Computed values

At the Boltzmann equation in r2SCAN level, triclinic lutetium zirconium oxide (Lu4Zr3O12) (space group P-1) shows an off-diagonal fraction κOD/κL at 300 K (BTE, r2SCAN) of 9.94 %, a highest-to-lowest directional ratio of lattice thermal conductivity κl at 300 K obtained by solving the BTE with r2SCAN force constants of 1.37, a smallest principal value of the lattice thermal conductivity tensor at 300 K calculated with the r²SCAN functional of 4.10 W m⁻¹ K⁻¹, a r2SCAN BTE mode-averaged phonon linewidth normalized by frequency at 300 K of 2.43 % and a directionally averaged lattice thermal conductivity κL at 300 K from the r2SCAN phonon BTE of 4.91 W m⁻¹ K⁻¹.

At the Boltzmann equation in r2SCAN level, monoclinic LiBe2AlGe4S8Cl8 (space group C2) shows an off-diagonal fraction κOD/κL at 300 K (BTE, r2SCAN) of 30.00 %, a highest-to-lowest directional ratio of lattice thermal conductivity κl at 300 K obtained by solving the BTE with r2SCAN force constants of 1.45, a lowest directional κL at 300 K (r2SCAN, phonon BTE) of 0.49 W m⁻¹ K⁻¹, a r2SCAN BTE mode-averaged phonon linewidth normalized by frequency at 300 K of 2.40 % and an average κL (r2SCAN, 300 K) of 0.63 W m⁻¹ K⁻¹.

At the Boltzmann equation in r2SCAN level, PtSnO4 (space group I41md) shows an off-diagonal fraction κOD/κL at 300 K (BTE, r2SCAN) of 2.33 %, a highest-to-lowest directional ratio of lattice thermal conductivity κl at 300 K obtained by solving the BTE with r2SCAN force constants of 1.50, a lowest directional κL at 300 K (r2SCAN, phonon BTE) of 16.69 W m⁻¹ K⁻¹, a r2SCAN BTE mode-averaged phonon linewidth normalized by frequency at 300 K of 0.83 % and an average κL (r2SCAN, 300 K) of 19.5 W m⁻¹ K⁻¹.

At the Boltzmann equation in r2SCAN+rVV10 level, Cd4Te3S (space group Pmm2) shows an off-diagonal fraction κOD/κL at 300 K (BTE, r2SCAN) of 2.65 %, a highest-to-lowest directional ratio of lattice thermal conductivity κl at 300 K obtained by solving the BTE with r2SCAN force constants of 1.20, a lowest directional κL at 300 K (r2SCAN, phonon BTE) of 3.03 W m⁻¹ K⁻¹, a r2SCAN BTE mode-averaged phonon linewidth normalized by frequency at 300 K of 2.61 % and a directionally averaged lattice thermal conductivity κL at 300 K from the r2SCAN phonon BTE of 3.24 W m⁻¹ K⁻¹.

At the Boltzmann equation in r2SCAN level, trigonal SrPtTeO6 (space group P312) shows an off-diagonal fraction κOD/κL at 300 K (BTE, r2SCAN) of 1.19 %, a highest-to-lowest directional ratio of lattice thermal conductivity κl at 300 K obtained by solving the BTE with r2SCAN force constants of 2.88, a lowest directional κL at 300 K (r2SCAN, phonon BTE) of 4.39 W m⁻¹ K⁻¹, a r2SCAN BTE mode-averaged phonon linewidth normalized by frequency at 300 K of 0.77 % and an average κL (r2SCAN, 300 K) of 9.9 W m⁻¹ K⁻¹.

According to Boltzmann equation in r2SCAN+rVV10, monoclinic Ag3AuIn2Ga2Te8 (space group P2) has an off-diagonal fraction κOD/κL at 300 K (BTE, r2SCAN) of 26.00 %, a highest-to-lowest directional ratio of lattice thermal conductivity κl at 300 K obtained by solving the BTE with r2SCAN force constants of 1.26, a lowest directional κL at 300 K (r2SCAN, phonon BTE) of 0.40 W m⁻¹ K⁻¹, a r2SCAN BTE mode-averaged phonon linewidth normalized by frequency at 300 K of 6.00 % and a directionally averaged lattice thermal conductivity κL at 300 K from the r2SCAN phonon BTE of 0.46 W m⁻¹ K⁻¹.

At the Boltzmann equation in r2SCAN level, orthorhombic mercury zinc telluride (HgZnTe2) (space group Pna21) shows an off-diagonal fraction κOD/κL at 300 K (BTE, r2SCAN) of 9.45 %, a highest-to-lowest directional ratio of lattice thermal conductivity κl at 300 K obtained by solving the BTE with r2SCAN force constants of 1.23, a lowest directional κL at 300 K (r2SCAN, phonon BTE) of 0.84 W m⁻¹ K⁻¹, a r2SCAN BTE mode-averaged phonon linewidth normalized by frequency at 300 K of 4.11 % and a directionally averaged lattice thermal conductivity κL at 300 K from the r2SCAN phonon BTE of 0.92 W m⁻¹ K⁻¹.

At the Boltzmann equation in r2SCAN level, orthorhombic beryllium nickel oxide (Be2NiO3) (space group Cmc21) shows an off-diagonal fraction κOD/κL at 300 K (BTE, r2SCAN) of 2.74 % and a r2SCAN BTE mode-averaged phonon linewidth normalized by frequency at 300 K of 1.29 %.

According to Boltzmann equation in r2SCAN+rVV10, rhombohedral SnGeTe2 (space group R3m) has an off-diagonal fraction κOD/κL at 300 K (BTE, r2SCAN) of 1.19 %, a highest-to-lowest directional ratio of lattice thermal conductivity κl at 300 K obtained by solving the BTE with r2SCAN force constants of 5.06, a lowest directional κL at 300 K (r2SCAN, phonon BTE) of 0.99 W m⁻¹ K⁻¹, a r2SCAN BTE mode-averaged phonon linewidth normalized by frequency at 300 K of 1.51 % and a directionally averaged lattice thermal conductivity κL at 300 K from the r2SCAN phonon BTE of 3.66 W m⁻¹ K⁻¹.

According to Boltzmann equation in r2SCAN, orthorhombic magnesium cobaltite (MgCo2O4) (space group Pnma) has an off-diagonal fraction κOD/κL at 300 K (BTE, r2SCAN) of 4.57 %, a highest-to-lowest directional ratio of lattice thermal conductivity κl at 300 K obtained by solving the BTE with r2SCAN force constants of 3.82, a lowest directional κL at 300 K (r2SCAN, phonon BTE) of 6.82 W m⁻¹ K⁻¹, a r2SCAN BTE mode-averaged phonon linewidth normalized by frequency at 300 K of 1.18 % and a directionally averaged lattice thermal conductivity κL at 300 K from the r2SCAN phonon BTE of 14.19 W m⁻¹ K⁻¹.

According to Boltzmann equation in r2SCAN, Be6SiO8 (space group Pnma) has an off-diagonal fraction κOD/κL at 300 K (BTE, r2SCAN) of 1.09 %, a highest-to-lowest directional ratio of lattice thermal conductivity κl at 300 K obtained by solving the BTE with r2SCAN force constants of 1.89, a smallest principal value of the lattice thermal conductivity tensor at 300 K calculated with the r²SCAN functional of 56.5 W m⁻¹ K⁻¹, a r2SCAN BTE mode-averaged phonon linewidth normalized by frequency at 300 K of 0.25 % and a directionally averaged lattice thermal conductivity κL at 300 K from the r2SCAN phonon BTE of 80.92 W m⁻¹ K⁻¹.

At the Boltzmann equation in r2SCAN level, Cu4CdZnO8 (space group P2/c) shows an off-diagonal fraction κOD/κL at 300 K (BTE, r2SCAN) of 27.86 %, a highest-to-lowest directional ratio of lattice thermal conductivity κl at 300 K obtained by solving the BTE with r2SCAN force constants of 1.32, a lowest directional κL at 300 K (r2SCAN, phonon BTE) of 1.94 W m⁻¹ K⁻¹, a r2SCAN BTE mode-averaged phonon linewidth normalized by frequency at 300 K of 3.76 % and a directionally averaged lattice thermal conductivity κL at 300 K from the r2SCAN phonon BTE of 2.23 W m⁻¹ K⁻¹.